rev-vdW-DF2 run on scission of chain-like *C6 into *CCCC and *C2 on the Al/Ni-terminated (110) facet of NiAl, chain-C6: a chain of bare carbon atoms finished: breaking C–C bond length in the transition state = 2.07 Å, magnitude of the imaginary frequency at the transition state in the rigid-slab approximation = 381 cm⁻¹, net Bader charge of the adsorbate at the transition state = -3.84 e, ZPE(TS) − ZPE(reactant state) = -0.03 eV
PBE0-D3(BJ)/SMD//B3LYP-D4 run on aqueous reaction between H₂O₂ and the [B(OH)₃(OOH)]⁻ anion yielding H₂O and [B(OH)₂(OOH)₂]⁻, undissociated species, c = 1 mol/L, pure H2O as implicit solvent only (remark: checked against only a few measurements) finished: reaction Gibbs energy ΔrG at 25 °C = -8.7 kJ/mol
r²SCAN+rVV10 run on NH₂/NH-terminated amorphous Si₃N₄ (4.3 NH₂/nm², 4.3 NH/nm²), reaction [C2H3O2]* + Ru(dmpd)2 → dmpd* + [C2H3O2]Ru(dmpd) (Ru(dmpd)2 = bis(2,4-dimethylpentadienyl)ruthenium) at a full inhibitor layer of acetic acid (bound by AcOH + NH2* → C2H3O2* + NH3; 4.3 per nm²), 1.16 nm² of surface per supercell (remark: not checked against measurements; from a constrained structure, not a true saddle; its edge-sharing tetrahedra may be unusually reactive; one patch of a glass that a learned potential made; the slab has a lower form) finished: transition-state energy relative to the separated reactants = 4.82 eV, activation barrier from the adsorbed state = 5.64 eV
hybrid DFT (HSE06) run on hafnon (HfSiO₄), F_O, charge 0, spin 1/2, about Cs symmetry, nucleus: O with 1 Si at 1.65 Å and 2 Hf at 2.15 to 2.18 Å, 2.65 Å from the atom with the most spin (remark: this charge is never the stable one) finished: ¹⁷O isotropic hyperfine coupling constant = -68.3 MHz, uniaxial hyperfine constant b of the oxygen-17 nucleus (A∥ = a + 2b) = -10.6 MHz, Voronoi atomic spin population ρ = 0.079 electrons, atomic s spin population ρs (PAW sphere) = 0.008 electrons, p-orbital spin population in the atom's PAW sphere = 0.047 electrons
RPBE run on fcc Rh Σ99 STGB (tilt axis [1-10], boundary plane (771)) (remark: the same calculation in r2SCAN missed its lab check; a lower structure may exist; may depend on the cell's size) finished: grain boundary energy per unit area = 1.021 J/m2
optB88-vdW//r²SCAN+rVV10 run on clean Cu(111) surface, H2O adsorbed on a full inhibitor layer of pivalic acid (bound by tBuCOOH → C5H9O2* + ½ H2; 3.4 per nm²), 1.48 nm² of surface per supercell (remark: r2SCAN+rVV10 missed its lab check on layers' densities and losses) finished: E_ads of the molecule (negative = bound) = -1.04 eV
BEEF-vdW + harmonic transition-state theory on rescaled rev-vdW-DF2 geometries and vibrations run on diffusion of subsurface H toward the Al/Sc-terminated Al₃Sc(111) surface, the most weakly bound atom of an adsorbed layer of 10.3 H atoms/nm² (9 per cell), with the others left on the surface, from its most stable site 2.15 to 4.3 Å deep to that up to 2.15 Å deep, no tunneling (remark: not checked against measurements) finished: log₁₀ k (T = 200 °C, k in s⁻¹) = 12.7, log₁₀ k (T = 300 °C, k in s⁻¹) = 12.8, log₁₀ k (T = 400 °C, k in s⁻¹) = 12.9
optB88-vdW//r²SCAN+rVV10 run on amorphous SiO₂ with 4.1 OH/nm², reaction [C2H3O2]* + Mo(NtBu)2(NMe2)2 → NMe2* + [C2H3O2]Mo(NtBu)2(NMe2) (Mo(NtBu)2(NMe2)2 = bis(tert-butylimido)bis(dimethylamido)molybdenum) at a full inhibitor layer of acetic acid (bound by AcOH + OH* → C2H3O2* + H2O; 3.4 per nm²), less one molecule per cell,, 1.45 nm² of surface per supercell (remark: not checked against measurements; one patch of a glass that a learned potential made; the separated products may be too high; the slab has a lower form) finished: reaction energy between isolated reactants and isolated products = -0.02 eV
LAK on r²SCAN geometries run on amorphous In-Ga-Zn oxide (In:Ga:Zn = 1:3:6), O atom (bonded to 1 Ga and 3 Zn; 2.84 Å from the defect) at interstitial H (charge -1; as H on metal; nearest metals Ga at 1.6 Å, Ga at 2.3 Å, Zn at 2.6 Å, Zn at 3.1 Å and Zn at 3.3 Å) (remark: such values missed their lab check; a learned potential made the glass; usually not the lowest form at this charge) finished: C_Q(¹⁷O) = 2.87 MHz
LAK + Boltzmann transport with a constant mean free path run on damiaoite (PtIn₂), at the r2SCAN equilibrium geometry (remark: not checked against measurements) finished: relative resistivity change in a transverse magnetic field (orbital effect, averaged over three axes, B times mean free path of 100 T nm) = 0.37 %, relative resistivity change in a transverse magnetic field (orbital effect, averaged over three axes, B times mean free path of 1000 T nm) = 16 %, longitudinal orbital magnetoresistance Δρ/ρ at Bℓ = 100 T nm, averaged over three axes = 0.25 %, longitudinal orbital magnetoresistance Δρ/ρ at Bℓ = 1000 T nm, averaged over three axes = 10 %
harmonic transition-state theory on rev-vdW-DF2 run on HCO(ads) → CO(ads) + H(ads) on Si-terminated TaSi₂(10-12) (remark: this method missed its lab check on barriers; the surface itself rearranges) finished: log10 of the rate constant of the forward reaction in s⁻¹ at 200 °C = 5.8, log10 of the rate constant of the forward reaction in s⁻¹ at 300 °C = 7.2, log10 of the rate constant of the forward reaction in s⁻¹ at 400 °C = 8.2, log10(k_rev/s⁻¹) at 300 °C, per site at unit coverages = 3.8
ωB97M-V//r²SCAN+rVV10 run on CHF₃ on the chlorinated rutile TiO₂(110) surface carrying 2.6 terminal and 2.6 bridging Cl atoms per nm², 0.87 intact molecules per nm² (remark: not checked against measurements; depends on the slab's thickness) finished: adsorption energy E_ads (negative = exothermic) = -0.69 eV